With harmonic transition-state theory on r2SCAN+rVV10//rev-vdW-DF2, we obtain for CH2CHCH(CH2)O* → CH2CH(O)CHCH* + H* on Mo(110) (remark: the same calculation in rev-vdW-DF2 missed its lab check on barriers) a log10 of the forward rate constant in s⁻¹ (200 °C) of 9.8, a log10 of the forward rate constant in s⁻¹ (300 °C) of 10.4, a log10 of the forward rate constant in s⁻¹ (400 °C) of 10.8 and a log10 of the backward rate constant in s⁻¹ (300 °C, per site at unit coverages) of 3.4.
With harmonic transition-state theory on r2SCAN+rVV10//rev-vdW-DF2, we obtain for the dissociation of adsorbed CH2CNCH2 into adsorbed CH2NC and CH2 on the Si-terminated CoSi2(111) surface (remark: the same calculation in rev-vdW-DF2 missed its lab check on barriers) a log10 of the forward rate constant in s⁻¹ (200 °C) of 7.5, a log10 of the forward rate constant in s⁻¹ (300 °C) of 8.6, a log10 of the forward rate constant in s⁻¹ (400 °C) of 9.3 and a log10 of the backward rate constant in s⁻¹ (300 °C, per site at unit coverages) of 7.7.